First-principles data

IrCo2Ni (P3m1); PET-OMat-S (machine-learned potential); heat of formation: 0.05 eV atom⁻¹
MgAg2 (Cmcm); DFT-r2SCAN (remark: doubtful: it includes the strain energy of another functional's geometry); heat of formation: -0.15 eV atom⁻¹
NaLi5 (P-3m1); LAK; mean density of states in a window of roughly ±0.4 eV centred on EF: 0.422 states/eV per atom
MoSSe (Cm), sheet, 2 layers; r2SCAN+D3(BJ); direction-averaged hole mass mh (harmonic mean): 1.268 m0
Mg2SiGeO6 (Cm); MACE-MPA-0 (machine-learned potential); heat of formation: -2.60 eV atom⁻¹
alpha-titanium(11-20) surface (P6_3/mmc), 4.4 Å film; DFT-PBE; mean nearest-neighbour distance: 2.725 angstrom; separation of the film's two opposite outermost atomic planes: 2.740 angstrom; closest atom–atom distance: 2.725 angstrom
HfTiN2 (P4/mmm); DFT-PBEsol; unit-cell parameter a: 3.096 angstrom; cell parameter along the c axis: 4.367 angstrom
BaSr3BiSb (Imm2); SevenNet-0 (machine-learned potential); polycrystalline shear modulus in the Voigt-Reuss-Hill approximation: 9.44 GPa; Hill-averaged Young's modulus: 24.76 GPa; ω_max(Γ) of the simulation cell: 104.9 cm-1; ΔE_mix vs. I4mm Ba4BiSb and I4mm Sr4BiSb: 27.52 meV/atom
Cu2ZrP2(0001) surface (P-3m1), 6.1 Å film; DFT-PBEsol; work function Φ: 4.39 eV
MgCdZnO3 (P3m1), Li incorporated on the Zn sublattice, 1 in 4; DFT-r2SCAN; net spin magnetisation per cell: 1 μB; highest spin magnetic moment among all atomic sites: 0.132 μB
CrAsS4, sheet; DFT-r2SCAN (remark: not the ground state); mean nearest-neighbour distance: 2.213 angstrom; geometric thickness (center to center of the outermost atoms): 3.667 angstrom; unit-cell parameter a: 7.294 angstrom; unit-cell parameter b: 11.30 angstrom; mean bond length at the As site for 4-fold coordination: 2.184 angstrom
Hf2NbN3(0 0 1) surface (Immm), 19.0 Å film; rVV10; work function Φ: 3.99 eV